First-principles data

We ran DFT (LDA) on TaTi$_{3}$Se$_{6}$Te$_{2}$ in No. 187 (remark: doubtful: it includes the strain energy of another functional's geometry) and found that its formation energy is -0.84 eV/atom.
When AgLaSe$_{2}$ in No. 166 is calculated with DFT-PBEsol, the formation energy is -1.21 eV/atom.